First-principles data

According to DFT-HSE06, a pair made of a substitutional F impurity at the O site and a substitutional S impurity at the O site in monoclinic HfO2 (charge 0, spin 1/2, on the O site with 3 Hf at a mean 2.08 Å and the O site with 3 Hf at a mean 2.08 Å, about C1 symmetry, nucleus: Hf with 7 O at 2.05 to 2.27 Å, 3.49 Å from the atom with the most spin) (remark: this charge is never the stable one) has a site spin magnetisation (Voronoi-cell integration) of 0.012 electrons and a d-orbital spin population in the atom's PAW sphere of 0.012 electrons.